| crystal | symmetry | system | functional | remark | result |
|---|---|---|---|---|---|
| clean (100)-oriented TiN surface | - | C atom (in C11H10Co2O5; bonded to O and Co; one of 4 alike) of the adsorbed product of the step CCTBA → CO* + C11H10Co2O5* (CCTBA dissociates at its Co-C bond), 0.86 nm⁻² coverage | r²SCAN+rVV10 | the product may have lower forms | C–O bond length 1.18 angstrom; C–Co bond length 1.72 angstrom; Δz above the uppermost heavy atom of the adsorbate-free surface 3.0 angstrom |
| pristine C54 TiSi2(001) | - | N atom (bonded to 2 C and Si) of intact adsorbed SiH3(NiPr2), 0.64 nm⁻² coverage | r²SCAN on r²SCAN+rVV10 geometries | the thin slab distorts; the surface is metastable, as it has a lower form; a bond of the surface opens | ground-state Bader charge of N -1.52 e; Bader charge of N with the core hole (hole charge included) -1.33 e; core-hole-induced increase in the adsorbate's Bader electron count (overestimates CT) 0.53 |
| LaAlO3 (amorphous) | - | reaction La-O + CH3OH → La-OCH3 + H-O of one molecule with one La-O bond, for one 2.45 Å bond chosen for a low-energy transition state, attacked La bonded to 7 O, leaving O bonded to 1 Al and 2 La at 96° and 122° to that bond | r²SCAN+rVV10 | a learned potential made the glass; the molecule falls apart with no barrier; the attacked bond doesn't fully break | calculated band gap Eg of the simulation cell (Γ point, product) 4.38 eV |
| W on Mo's site in free-standing monolayer MoS2 (2H) under 2% biaxial tension | - | - | HSE06 | not checked against measurements | charge-neutral formation energy with respect to bcc tungsten and bcc molybdenum 0.14 eV |
| the reaction AlH2Cl* → AlH2* + Cl* on Al/Cu-terminated θ-CuAl2(101) | - | - | rev-vdW-DF2 | - | Al–Cl distance in the transition state, breaking bond 3.17 angstrom; ν_imag of the transition state (magnitude, slab frozen) 73 cm^-1; net adsorbate charge at the transition state from Bader analysis -0.51 e; ZPE correction to the forward barrier -0.03 eV |
| low-cristobalite SiO2(101) (single-silanol coverage: 4.9 nm⁻²) | - | band of the Si-O stretch of O bonded to Ge and Si (mixed with the bend of OH bonded to Ge; Ge-O stretch of O bonded to Ge and Si; 2 modes per cell) at the reacting site before the step Ge-O-H* + HfCl4 → Ge-O-HfCl3* + HCl (earlier: GeCl4 binds at O-H and loses Cl as HCl, then H2O replaces the grafted group's Cl with OH, releasing HCl (three times)), cell area 1.6 nm² | r²SCAN+rVV10 | not checked against measurements | out-of-plane IR intensity per cell 360 km/mol |
| bulk diffusion of Si in fcc Ir | - | - | PBEsol | the same calculation in r2SCAN missed its lab check | activation energy for diffusion (including any defect formation energy) 3.60 eV |
| manganese substituted for nickel at the (011) twin boundary in MnP-structured NiSi | - | segregant areal density 1.51 nm^-2 | r²SCAN | not checked against measurements | E_seg at the most stable site vs. the same site type in bulk NiSi (negative if bound) -0.08 eV |
| wurtzite GaN | - | Sc_Ga-Sc_Ga associate, charge 0, atom: Sc with 4 N at 2.05 to 2.07 Å, part of the defect | PBEsol ΔSCF on r²SCAN geometries | such values missed their lab check, which had only other elements | Sc 2p core-level binding energy shift relative to substitutional Sc on the Ga site in charge state 0 -0.04 eV |
| polar Pca2_1 Hf0.5Zr0.5O2(001) slab between the (110) faces of two tungsten electrodes shorted together | - | t = 8 cation planes, ordered alloy, bcc W lattice-matched to the film by strain, abrupt single-domain model, P counted from cubic fluorite and pointing bottom to top, interstitial O between planes 3 and 4 (cation planes, from the bottom), one per 79 Å² of interface, uncharged cell | PBEsol with a finer k-mesh on r²SCAN+rVV10 geometries | not checked against measurements | formation energy of the added O, relative to O2 at 0 K, uncorrected 1.31 eV |
| rhombohedral YOF | - | Se_F, μi = μi(pure element) for every species | HSE06 | not checked against measurements | formation energy with the Fermi level at midgap 7.68 eV; equilibrium charge state for a mid-gap Fermi level -1 e; formation energy in the +1 charge state with the Fermi level at the valence band maximum 5.75 eV; formation energy in the -1 charge state with the Fermi level at the valence band maximum 11.00 eV |
| amorphous indium gallium zinc oxide with an atomic ratio of In:Ga:Zn = 10:1:1 | - | O atom (bonded to 3 In; 3.52 Å from the defect) at an O vacancy (charge 0; the missing O was bonded to 3 In and 1 Ga; nearest metals Ga at 1.7 Å, In at 1.9 Å, In at 2.4 Å, In at 2.9 Å and In at 3.5 Å) | LAK on r²SCAN geometries | such values missed their lab check; a learned potential made the glass | C_Q(¹⁷O) 4.81 MHz |
| hydroxylated monoclinic HfO2(-111), with 2.3 terminal OH and 2.3 bridging OH per nm² | - | Cl atom (bonded to Hf of the surface) of intact adsorbed SOCl2, coverage 0.76 per nm² | PBEsol ΔSCF on r²SCAN+rVV10 geometries | its lab check passed, but had no case like this; partly dissociated, with a bond stretched by over 18%; at best metastable, as a reacted form is lower | binding energy Eb of the chlorine 2p3/2 level with respect to the vacuum level of the surface without adsorbates (calibrated to one measured line) 203.23 eV |
| Sn-doped tetragonal Hf0.5Zr0.5O2 (P42/nmc) with 6.25% of the cation sites substituted | - | epitaxial constraint: polar phase (111), biaxial strain -2%, orientation of lowest energy for this phase, 1 SQS, Hf15Zr15Sn2O64 | HSE06 on r²SCAN+rVV10 geometries | the same calculation in r2SCAN+rVV10 missed its lab check; the tetragonal cell is distorted, and is tetragonal only on average | ΔE relative to the polar Pca2_1 film 3.1 meV per formula unit |
| OH-terminated bixbyite In2O3(111) with a bridging OH density of 3.4 nm⁻² | - | C atom (in C2H6InO; bonded to 3 H and In) of the adsorbed product of the step O-InMe2* + H2O2 → O-InMe(OMe)* + H2O (earlier: InMe3 binds at O-H and loses Me as CH4), 0.56 nm⁻² coverage | r²SCAN on r²SCAN+rVV10 geometries | the product may have lower forms | ground-state Bader charge of C -0.35 e; Bader charge of C with the core hole (hole charge included) -1.19 e; core-hole-induced increase in the adsorbate's Bader electron count (overestimates CT) 0.20 |
| NO/Ru(0001) precovered with tmm at a density of 2.9 nm⁻² | - | 1.02 nm² cell, tmm: trimethylenemethane | rev-vdW-DF2 | - | shortest N-Ru distance (adsorbate N, surface Ru) 2.01 angstrom; nitrogen–oxygen bond length in the adsorbate 1.25 angstrom |
| gas-phase reaction SnCp2 + H2O → SnCp(OH) + CpH | - | - | transition-state theory on ωB97M(2)//PBE0-D3(BJ) | not checked against measurements; the barrier from the reactants' complex may be much higher | log10 of the pseudo-first-order rate constant in s⁻¹ at 100 Pa of co-reactant and 200 °C -4.2; log10 of the pseudo-first-order rate constant in s⁻¹ at 100 Pa of co-reactant and 300 °C -3.1; log10 of the pseudo-first-order rate constant in s⁻¹ at 100 Pa of co-reactant and 400 °C -2.4 |
| (V_O + N) near the interface of monolayer WS2 with an overlying amorphous HfO2 film | - | at a depth of 1.1 Å in amorphous HfO2 from interface 1 | HISS | one site in one model; a metastable level in HSE06; the same calculation in HSE06 missed its lab check | defect level (+1/0) above the valence band edge of monolayer WS2 1.79 eV; defect level (0/-1) above the valence band edge of monolayer WS2 1.84 eV |
| PbZrO3 | Pbam | interstitial N | HSE06 | a lower state may be missing; a further charge may be stable; this method missed its lab check | highest stable defect charge state 5 e |
| rock-salt MgO | - | Pd_Mg, charge +1, spin 1/2, about D4h symmetry, nucleus: Mg with 6 O at 2.05 to 2.11 Å, 4.26 Å from the atom with the most spin, mean of 2 alike | HSE06 | the isotropic part lacks core polarization | principal value of A(²⁵Mg) with the lowest magnitude -3.10 MHz; principal value of A(²⁵Mg) with the second-largest magnitude -3.10 MHz; magnesium-25 hyperfine interaction along the principal axis of strongest coupling -4.70 MHz |
| rearranged form of fluorinated hexagonal La2O3(0001), with F, after adsorbing 3.3 HF per nm² | - | removal of one surface atom as LaF3(g), 1.20 nm² surface cell | rev-vdW-DF2//r²SCAN+rVV10 | not checked against measurements; a rebuilt layer, which a real surface needn't reach; an upper bound | lowest removal energy found among the sites, with any ligands supplied by the surface 4.66 eV |
| amorphous In-Ga-Zn oxide (In:Ga:Zn = 5:1:3) | - | O atom (bonded to 3 In and 2 Zn; to 2 In and 2 Zn without the defect; 2.80 Å from the defect) at an O vacancy with one H 3.7 Å away (charge +1; as H on metal; the missing O was bonded to 3 In and 1 Zn; the metals nearest to the vacant site are Zn at 1.6 Å, In at 2.1 Å, In at 2.6 Å, Zn at 3.0 Å and In at 3.0 Å) | r²SCAN | such values missed their lab check; a learned potential made the glass | C_Q(¹⁷O) -1.69 MHz; electric-field-gradient (EFG) asymmetry η 0.45 |
| Al1 N1 Ti2 | P63/mmc, No. 194 | one C atom captured by the N monovacancy | r²SCAN+rVV10 on rescaled r²SCAN geometries | not checked against measurements; the lowest interstitial has a host atom off its site, which may take a high barrier to reach; in the undisturbed crystal it would dissolve less, bind to vacancies more strongly and perhaps move faster | base-10 logarithm of the number of vacancies per host atom needed to bind half of the carbon atoms at 100 °C -49.4; base-10 logarithm of the number of vacancies per host atom needed to bind half of the carbon atoms at 400 °C -27.3; base-10 logarithm of the number of vacancies per host atom needed to bind half of the carbon atoms at 800 °C -17.1 |
| a-Ga2O3 | - | O atom (bonded to 3 Ga; 2.59 Å from the defect) at interstitial H (charge +1; as a hydroxyl; nearest metals Ga at 2.5 Å, Ga at 2.5 Å, Ga at 2.7 Å, Ga at 2.9 Å and Ga at 3.1 Å) | r²SCAN | not checked against measurements; a learned potential made the glass; without the cell's charged background, about 0.2 eV higher per unit of positive charge; with the core hole its sign may differ | initial-state contribution to the O 1s binding energy shift from the average over O atoms in the defect-free film -0.21 eV; O 1s binding energy shift in the initial-state approximation, relative to the same atom without the defect -0.16 eV |
| Mo | Im-3m, No. 229 | ordered alloy with Ag substituting for 1 of 16 Mo atoms, neutral Mo15Ag supercell, space group Pm-3m | RPBE | - | average lattice parameter a referred to the host unit cell 3.184 angstrom |
| stack of two MoSSe monolayers with opposing dipoles (Se-Mo-S/S-Mo-Se) in the AbA BcB arrangement | - | under +4% biaxial strain, stacking listed bottom to top, anions in uppercase | optB86b-vdW | not checked against measurements; sensitive to the choice of valence shells | vertical distance between the nearest atomic planes of adjacent layers 2.934 angstrom |
| wet-chemical oxidation of the Si-Si bond in the silicon model cluster SiH3-SiH3 by aqueous HO2⁻ | - | extra explicit H2O: 6, etchant: 1 mol/L, path: alternative to lowest found, mechanism: multistep oxidation | PBE0-D3(BJ)/SMD//B3LYP-D4 | this method missed its lab check | activation free energy at 25 °C (largest rise from the reactants or any earlier minimum) 60.7 kJ/mol |
| diffusive transport of sulfur along the Rh(111)/TiN(111) coincidence interface (TiN terminated by Ti) | - | surface cell ratio 16:13, misorientation 13.9°, ε1 = -0.4% and ε2 = -0.4% in TiN | RPBE | the same calculation in r2SCAN missed its lab check; an idealized interface | sulfur interstitial or interstitialcy migration barrier in the [-101] direction 1.79 eV; sulfur interstitial or interstitialcy migration barrier in the [1-21] direction 1.79 eV |
| MoF5(ads) on Si-terminated t-MoSi2(112) (F precoverage = 14.5 nm⁻²) | - | surface cell area 1.24 nm² | r²SCAN+rVV10//rev-vdW-DF2 | the same calculation in rev-vdW-DF2 missed its lab check on clean surfaces; the surface itself rearranges; the layer rearranges into a lower form than its reference; an adsorbed state may be short-lived; it may split as it lands; the layer has a lower arrangement that the search missed; may include a further rebuilding of the surface; it binds differently on the clean surface | adsorption energy relative to that on the clean surface (positive = destabilized) 2.43 eV |
| amorphous In-Ga-Zn oxide (In:Ga:Zn = 1:3:6) | - | O atom (bonded to 1 Ga and 3 Zn; 3.84 Å from the defect) at an O vacancy with one H 4.2 Å away (charge -1; as H on metal; the missing O was bonded to 1 Ga and 3 Zn; the metals nearest to the vacant site are Zn at 1.4 Å, Zn at 1.4 Å, Zn at 1.6 Å, Zn at 3.4 Å and Zn at 3.4 Å) | r²SCAN | such values missed their lab check; a learned potential made the glass; metals trap two of the electrons, and in HSE06 such forms are almost never as stable as charge +1 | C_Q(¹⁷O) -2.95 MHz; electric-field-gradient (EFG) asymmetry η 0.66 |
| rutile SnO2 | - | Pd_Sn, charge +1, spin 1/2, about C2v symmetry, nucleus: Sn with 6 O at 2.02 to 2.27 Å, 2.27 Å from the atom with the most spin, mean of 2 alike | PBEsol on HSE06 geometries | the isotropic part lacks core polarization | isotropic ¹¹⁹Sn hyperfine coupling constant A_iso 67.7 MHz; axial component b of the tin-119 hyperfine tensor (A∥ = A_iso + 2b) 2.19 MHz |
| clean Al(111) surface | - | Xe atom (no bond to the surface) of reacted XeF2 (split into Xe (with no bond to the surface) and 2 × F (on Al)), 0.91 nm⁻² coverage | r²SCAN+rVV10 | other products may be lower | Δz above the uppermost heavy atom of the adsorbate-free surface 3.8 angstrom |